[HSE06] monoclinic HfO2, vacancy–indium defect pair (VO–InHf), charge -2, spin 1/2, on the O site with 3 Hf at a mean 2.08 Å, about C1 symmetry, nucleus: Hf with 7 O at 2.05 to 2.23 Å, 3.42 Å from the atom with the most spin (remark: hardly checked against measurements for such a metal; the orbital term is left out, and may be large; the isotropic part lacks core polarization): hafnium-177 hyperfine interaction tensor eigenvalue closest to zero = 20.6 MHz, intermediate-magnitude principal value of the ¹⁷⁷Hf hyperfine tensor = 22.3 MHz, hafnium-177 hyperfine interaction tensor eigenvalue farthest from zero = 22.9 MHz
[HSE06] HfZrO4 (space group Pc), Ga on Hf's site, polar orthorhombic phase, Hf and Zr in alternate (001) planes, charge 0, spin 1/2, about C1 symmetry, nucleus: Hf with 7 O at 2.03 to 2.28 Å, 4.7 Å from the atom with the most spin (remark: a lower, rearranged state exists; the isotropic part lacks core polarization): hafnium-177 hyperfine interaction tensor eigenvalue closest to zero = 1.65 MHz, intermediate-magnitude principal value of the ¹⁷⁷Hf hyperfine tensor = 1.70 MHz, hafnium-177 hyperfine interaction tensor eigenvalue farthest from zero = 4.20 MHz
[HSE06] zircon-type HfSiO4, oxygen-site vacancy (VO), charge +1, spin 1/2, about Cs symmetry, nucleus: Hf with 7 O at 2.06 to 2.22 Å, 3.12 Å from the atom with the most spin (remark: this charge is never the stable one; the isotropic part lacks core polarization): hafnium-177 hyperfine interaction tensor eigenvalue closest to zero = -3.43 MHz, intermediate-magnitude principal value of the ¹⁷⁷Hf hyperfine tensor = -8.41 MHz, hafnium-177 hyperfine interaction tensor eigenvalue farthest from zero = -8.81 MHz